Calculated properties

Gd2AsO2 (space group I4/mmm)
functional: r2SCAN
N(E) within ~0.2 eV of E_F: 0.165 states/eV per atom
spin polarization near the Fermi level: -2.01 %
Hill shear modulus: 30.89 GPa
polycrystalline Young's modulus (Hill): 81.94 GPa
stiffness matrix element C11: 150.4 GPa
stiffness matrix element C12: 67.56 GPa

Pt3Pb (space group Pm-3m), on the lattice of Pt3Al
functional: vdW-DF2
N(E) within ~0.2 eV of E_F: 0.285 states/eV per atom
mean magnitude of the group velocity on the Fermi surface: 3.061 10⁵ m/s

V3Co (space group Pm-3n)
functional: MN12-SX
N(E) within ~0.2 eV of E_F: 0.351 states/eV per atom

ScGeS (space group P4/nmm)
functional: HSE06
N(E) within ~0.2 eV of E_F: 0.258 states/eV per atom